formula & symmetry & method & spectral width of the hyperbolic regime [eV] & average interband ε₂ between 800 and 2500 nm \\
\hline
ZnAuMg & I4mm, tetragonal & r2SCAN & 0.00 & 23 \\
Zn$_{4}$Cu$_{15}$Ge & P4/mmm, tetragonal & r2SCAN & 0.00 & 21 \\
La6Sb2As3Se & C2/m & r2SCAN+rVV10 & 0.00 & 2.1 \\
AlAuY$_{2}$ & Amm2, orthorhombic & r2SCAN & 0.07 & 36 \\
In$_{11}$PtLa$_{3}$ & P4/mmm, tetragonal & r2SCAN & 0.00 & 48 \\
Sr2Ag2Ge & C2/m & r2SCAN & 0.00 & 29 \\
Ni$_{2}$YbGe$_{2}$ & I4/mmm, tetragonal & r2SCAN & 0.00 & 33 \\
Rh$_{5}$BaSi$_{3}$ & Cmcm, orthorhombic & r2SCAN & 0.00 & 42 \\
RuCaN$_{3}$ & P2/m, monoclinic & r2SCAN & 0.00 & 34 \\
In$_{2}$Ti$_{5}$Sb & I4/mmm, tetragonal & r2SCAN & 0.00 & 40 \\
ZnAg$_{4}$Ca & Pmma, orthorhombic & r2SCAN & 0.00 & 51 \\
ZnCuHf$_{2}$ & Amm2, orthorhombic & r2SCAN & 0.00 & 35 \\
Ga$_{3}$AuHf$_{4}$ & Pmm2, orthorhombic & r2SCAN & 0.00 & 33 \\
AuTa$_{4}$SiC$_{2}$ & P$\bar{6}$m2, hexagonal & r2SCAN & 0.00 & 39 \\
AgS & Cmcm, orthorhombic & r2SCAN & 0.85 & 3.1 \\
ZnAg$_{3}$Y$_{2}$ & Fmmm, orthorhombic & r2SCAN & 0.00 & 38 \\